{"formula": "polar-oriented GaN with SiO2 overlayers", "case": "O atom (bonded to 1 Si at 1.59 Å and 1 Ga at 1.80 Å with an angle of 126°; 4.1 Å from the defect's centre; 0.9 Å into the amorphous SiO2 from the interface at the Ga face (0001) of GaN) at an N vacancy with added O (charge 0; spin moment 1 μB; 1.4 Å into the GaN from the interface at the Ga face (0001) of GaN) in a stack", "xc": "PBEsol ΔSCF on HSE06 geometries", "remark": "atoms' shifts narrowly missed their lab check; one small model of the interface; the mean of any spin-split line", "core-level O 1s binding-energy shift (relative to the mean line inside the amorphous SiO2 without the defect) [eV]": -1.57}
{"formula": "gaseous ZrCpH", "case": "name: (cyclopentadienyl)hydridozirconium", "xc": "binary-encounter-Bethe (BEB) theory on G0W0 levels//ωB97X-D3(BJ)", "remark": "not checked against measurements", "total electron-impact ionization cross section at 8 eV [Å²]": 0.676, "total electron-impact ionization cross section at 10 eV [Å²]": 1.80, "total electron-impact ionization cross section at 12 eV [Å²]": 3.50, "total electron-impact ionization cross section at 15 eV [Å²]": 5.94, "total electron-impact ionization cross section at 20 eV [Å²]": 9.81, "total electron-impact ionization cross section at 30 eV [Å²]": 14.8}
{"formula": "interstitial oxygen just below the Si/Ti-terminated (0001) surface of Ti5Si3", "case": "oxygen overlayer of 10.4 atoms/nm² (5 per cell), most loosely bound atom at its most stable interstitial site 2.15–4.3 Å deep, others left adsorbed", "xc": "rev-vdW-DF2", "vibrational frequency of O in the fixed host (lowest of three modes) [cm⁻¹]": 380, "vibrational frequency of O in the fixed host (middle of three modes) [cm⁻¹]": 399, "vibrational frequency of O in the fixed host (highest of three modes) [cm⁻¹]": 402}
{"formula": "(31-43) twin grain boundary in WC", "xc": "LAK + Landauer transport", "remark": "the same calculation in r2SCAN missed its lab check on pure metals' clean boundaries", "specific resistance [fΩ m²]": 12.7, "mean electron reflection probability [%]": 72.7, "Landauer conductance per area [×10¹⁵ S/m²]": 0.05721}
{"formula": "near-interface O interstitial at Al2O3 on Al0.25Ga0.75N(0001)", "case": "3.8 Å into amorphous Al2O3 from interface 1 (Ga face, (0001), of Al0.25Ga0.75N against Al2O3), bonded to 2 Al + 1 O at charge 0 and to 3 Al at charge -2", "xc": "HISS", "remark": "one site in one model; a metastable level in HSE06; the same calculation in HSE06 missed its lab check", "transition level above valence band of Al0.25Ga0.75N (0/-1) [eV]": 2.23, "transition level above valence band of Al0.25Ga0.75N (-1/-2) [eV]": 1.62}
{"formula": "(001)-oriented silicon with an otherwise bare 2×1 surface and rebonded SB step edges", "case": "reaction Cl* + H* → HCl(g) (recombinative desorption) at the two atoms of the upper terrace's last dimer (Ge-Cl and Ge-H), 4.73 nm² surface cell", "xc": "rev-vdW-DF2//r2SCAN+rVV10", "remark": "not checked against measurements; a structure isn't fully relaxed; the steps were kept buckled, though a level form with spins is lower in some methods", "reaction energy (to the separated products) [eV]": 1.60, "reaction energy (to the adsorbed products, before desorption) [eV]": 1.41, "desorption energy of the gaseous product [eV]": 0.19}
{"formula": "H interstitial near the interface of SiO2 and Si0.75Ge0.25(110) strained to Si", "case": "Si0.75Ge0.25 side of interface 2 at 9.4 Å, 1 Ge + 1 Si bonded (q = +1) and 1 Si bonded (q = -1)", "xc": "HSE", "remark": "one site in one model; its depth differs with its charge", "net spin moment (charge state -1) [μB]": 0.00, "length of the H atom's shortest bond, to Si (charge state -1) [Å]": 1.633, "intrinsic atomic orbital (IAO) charge of the H atom (charge state -1) [e]": -0.22}
{"formula": "a-In-Ga-O (cation ratio In:Ga = 1:2)", "case": "O atom (bonded to 2 In and 1 Ga; 2.38 Å from the defect) at interstitial H (charge -1; as a hydroxyl; nearest metals Ga at 2.4 Å, Ga at 2.5 Å, Ga at 2.8 Å, In at 2.9 Å and In at 3.2 Å)", "xc": "r²SCAN", "remark": "such values missed their lab check; a learned potential made the glass; metals trap two of the electrons, and in HSE06 such forms are almost never as stable as charge +1; includes a lasting rearrangement of the glass", "quadrupole coupling C_Q of ¹⁷O [MHz]": 5.49, "field-gradient asymmetry η": 0.41}
{"formula": "HBr adsorbed on GaAs(110) with one OH on each top Ga and one H on each top As", "case": "coverage 0.74 per nm², reacted: split into Br (on Ga) and H (on O), 1 Br-H bond opened", "xc": "RPBE-D3//r2SCAN+rVV10", "remark": "not checked against measurements; the surface is metastable, as it has a lower form; other products may be lower", "reactive adsorption energy from the gas (negative if exothermic) [eV]": -1.28}
{"formula": "a-Ga-Zn-O (cation ratio Ga:Zn = 1:2)", "case": "O atom (bonded to 1 Ga and 3 Zn at 1.85 to 2.23 Å), undefected host, quenched structure no. 4", "xc": "r2SCAN with semicore states", "remark": "such values missed their lab check; a learned potential made the glass", "quadrupole coupling C_Q of ¹⁷O [MHz]": -1.95}
{"formula": "a-InGaZnO (In:Ga:Zn = 5:1:3)", "case": "O atom (bonded to 3 In and 1 Zn; 3.86 Å from the defect) at an O vacancy (charge 0; the missing O was bonded to 2 In, 1 Ga and 1 Zn; nearest metals In at 1.7 Å, In at 1.9 Å, Zn at 2.6 Å, Ga at 3.2 Å and Ga at 3.3 Å)", "xc": "HSE06 on r2SCAN geometries", "remark": "such values missed their lab check; a learned potential made the glass; the sign means little, as η is near 1", "quadrupole coupling C_Q of ¹⁷O [MHz]": -3.60}
{"formula": "Ru(0001) surface with a 1/4 ML p(2×2) oxygen adlayer in hcp hollow sites", "case": "O atom (bonded to N) of intact adsorbed Co(CO)3(NO), coverage 0.99 × 10¹⁴ cm⁻²", "xc": "r2SCAN ΔSCF on r2SCAN+rVV10 geometries", "remark": "not checked against measurements", "core-level O 1s binding-energy shift (relative to O bonded to N in gaseous Co(CO)3(NO), after adding the adsorbate-free surface's work function) [eV]": -2.46, "initial-state part of the O 1s shift (relative to O bonded to N in gaseous Co(CO)3(NO), after adding the adsorbate-free surface's work function) [eV]": 0.39, "final-state (screening) part of the O 1s shift (relative to O bonded to N in gaseous Co(CO)3(NO), after adding the adsorbate-free surface's work function) [eV]": -2.85}